GeS (space group P2$_{1}$/m, No. 11), at 600 K; r2SCAN+rVV10; frequency below which phonons contribute 50% of κ$_{L}$: 51 cm⁻¹; frequency below which phonons contribute 90% of κ$_{L}$: 137 cm⁻¹
tetragonal scheelite BiVO4 (space group I41/a); DFT (r2SCAN); dω_max/dP: 3.2 cm-1/GPa; Grueneisen coefficient of the highest-lying vibrational mode: 0.54; minimum of −∂ln ω$_{i}$/∂ln V over modes with ω$_{i}$ ≥ 50 cm-1: -0.6; K$_{0}$: 140 GPa; vs lab value: BiVO4 (C2/c): bulk modulus 150 GPa
Sr₃CoON₂ (space group P4/mmm), temp. 600 K; DFT (r2SCAN); phonon frequency below which 50% of the heat is carried for a grain size of 100 nm: 87 cm⁻¹; phonon frequency below which 90% of the heat is carried for a grain size of 100 nm: 185 cm⁻¹
KZnBe$_{3}$F$_{9}$ (space group P$\bar{6}$c2, No. 188); DFT (r2SCAN); vibrational free energy at 50 K: 70 meV atom⁻¹; vibrational free energy at 100 K: 68 meV atom⁻¹; vibrational free energy at 200 K: 57 meV atom⁻¹; vibrational free energy at 298 K: 38 meV atom⁻¹; vibrational free energy at 600 K: -54 meV atom⁻¹; vibrational free energy at 1000 K: -230 meV atom⁻¹
Ba3Mn2O6 (space group I4/mmm), at 300 K; r2SCAN+U; intragranular κ$_{lat}$ along the a axis (grain size 100 nm): 3.5 W/(m K); single-grain lattice thermal conductivity κ$_{l}$ (b axis, 100 nm grain): 3.5 W/(m K); κ$_{L}$ ∥ c (within one 100 nm grain): 1.9 W/(m K)
AgInGeSe$_{4}$ (space group I$\bar{4}$, No. 82), hole-type charge carriers; HSE06 with spin–orbit coupling; Seebeck coefficient at 600 K and a carrier concentration of 1e+18 cm⁻³: 672 μV K⁻¹; Seebeck coefficient at 600 K and a carrier concentration of 1e+19 cm⁻³: 476 μV K⁻¹; Seebeck coefficient at 600 K and a carrier concentration of 1e+20 cm⁻³: 300 μV K⁻¹; Seebeck coefficient at 600 K and a carrier concentration of 1e+21 cm⁻³: 157 μV K⁻¹
BSeF (space group R3m); r2SCAN+rVV10 and r2SCAN; Raman shift Δν̃ of the most intense peak: 413 cm⁻¹; area percentage of the strongest Raman peak: 49; Raman efficiency (strongest line): 390 ×10⁻⁹ per cm per sr; Raman scattering efficiency integrated over the whole spectrum: 800 ×10⁻⁹ per cm per sr; average high-frequency dielectric constant ε$_{∞}$: 4.46
CuTeF6 (space group P-1); r2SCAN and HSE06; highest LO frequency of the IR-active modes: 580 cm⁻¹
Sr4RuO6 (space group R-3c); r2SCAN and HSE06; wavenumber ν̃ of the most intense IR line: 438 cm⁻¹; intensity of the strongest infrared line: 2125 km/mol; total infrared intensity: 7879 km/mol; highest LO frequency of the IR-active modes: 596 cm⁻¹
AgNbO(SeO$_{3}$)$_{2}$ (space group Cmcm, No. 63), hole-type charge carriers; r2SCAN with spin–orbit coupling (remark: The holes are so heavy that they may hop rather than move in bands, which the calculation assumes); max. power factor/τ (T = 300 K): 7.1 ×10¹⁰ W/(m K² s); max. power factor/τ (T = 600 K): 6.9 ×10¹⁰ W/(m K² s); max. power factor/τ (T = 900 K): 5.5 ×10¹⁰ W/(m K² s)
YAgCr$_{2}$O$_{8}$ (space group I$\bar{4}$m2, No. 119), at 300 K; DFT (r2SCAN); frequency below which phonons contribute 50% of κ$_{L}$: 54 cm⁻¹; frequency below which phonons contribute 90% of κ$_{L}$: 150 cm⁻¹
mixed-valence perovskite AuCsBr₃; r2SCAN+rVV10; first-neighbor distance r(Au–Br): 2.45 Å; first-neighbor distance r(Cs–Br): 3.86 Å